{"compound": "Cu2I6Tc", "space_group": "P2_1/c", "method": "r²SCAN", "largest site-resolved magnetic moment [Bohr magnetons]": 2.27, "magnetization [T]": 0.00, "E(lowest non-FM order) − E(FM) [meV per magnetic atom]": -22}
{"compound": "Ca4SeS3", "space_group": "Pm-3m", "method": "HSE06", "calculated energy gap [eV]": 3.29}
{"compound": "CaAg4Al2", "space_group": "I4/mmm", "method": "the RPA on the volume (on r²SCAN's orbitals)", "RPA equilibrium volume [Å^3/atom]": 18.62}
{"compound": "ordered Ga0.2Al0.8Sb", "space_group": "Imm2", "method": "r²SCAN+rVV10", "magnetic moment per atom [Bohr magnetons per atom]": 0.00}
{"compound": "CFPa", "space_group": "C2/m", "method": "r²SCAN", "remark": "with spin-orbit coupling", "signed distance to the hull of all other phases (positive above) [meV per atom]": 32}
{"compound": "CoIr5", "space_group": "Cmmm", "system": "(151) surface", "method": "r²SCAN", "surface formation energy [J m-2]": 2.76}
{"compound": "CMn2PrSi2", "space_group": "P4/mmm", "method": "r²SCAN", "ρ_calc [g/cm³]": 6.02, "signed distance to the hull of all other phases (positive above) [meV per atom]": 98, "Fermi-level density of states [per eV per atom]": 0.32}
{"compound": "LuMn2Ge2", "space_group": "I4/mmm", "method": "r²SCAN", "magnetic moment per atom [Bohr magnetons per atom]": 0.00}